First-principles data

r²SCAN predicts that Sc2Mg3AgAu2 (space group P-4m2) has an electronic density of states at the Fermi level N(E<sub>F</sub>) of 0.50 per eV per atom.
r²SCAN predicts that MgTiNiRh (space group F-43m) has a volume of 14.0 Å3/atom.
r²SCAN predicts that BaRh<sub>2</sub>Zn (space group R-3m) has a minimum rhodium–zinc bond distance d<sub>min</sub> of 2.57 Å and a minimum barium–rhodium bond distance d<sub>min</sub> of 2.90 Å.
r²SCAN gives HfNi<sub>2</sub>Pt (space group P4/mmm) a plasma frequency ω<sub>p</sub> of 2.58 eV, an rms electron group velocity at E<sub>F</sub> of 4.48 ×10⁵ m/s, a ρλ of 47.1 ×10⁻¹⁶ Ω m², a plasma frequency along the direction where it is lowest of 2.24 eV, a Drude plasma energy (maximum over directions) of 2.74 eV and a best-axis ρλ of 39.3 ×10⁻¹⁶ Ω m².
r2SCAN+U shifted to the HSE06 gap predicts that Ca<sub>2</sub>FeAl<sub>2</sub>Si<sub>3</sub>O<sub>13</sub> (space group P2<sub>1</sub>/m) has a calculated absorption threshold measured from the band-gap energy of 0.03 eV, a direct absorption edge (α = 10 μm⁻¹) of 2.64 eV, an α at 589 nm (direct transitions only) of 0.32 per μm and a theoretical maximum power conversion efficiency of a 0.5 μm thick solar cell from direct absorption of 16.4 %.
r²SCAN predicts that Fe<sub>2</sub>Rh<sub>2</sub>Pt<sub>5</sub> (space group Fmmm) has a minimum iron–rhodium bond distance d<sub>min</sub> of 2.65 Å, a minimum iron–platinum bond distance d<sub>min</sub> of 2.66 Å and a Pt–Pt nearest-neighbor distance of 2.68 Å.
r²SCAN predicts that Ca<sub>3</sub>Pd<sub>2</sub>Sn<sub>3</sub> (space group C2/m) has a volume-normalized absorption cross section of a small nanosphere in water (400–700 nm) of 26 μm²/μm³ and a volume-normalized absorption cross section of a small nanosphere in water (700–1350 nm) of 6.1 μm²/μm³.
r2SCAN+rVV10 predicts that Ca3MgP (space group P21/m) has a modulus of elasticity in shear of 19.6 GPa, an elastic modulus of 48.9 GPa, a Poisson's coefficient ν of 0.25, a density of 1.93 g/cm3, a hydrostatic bulk modulus of 32.1 GPa and a universal elastic anisotropy index of 0.40.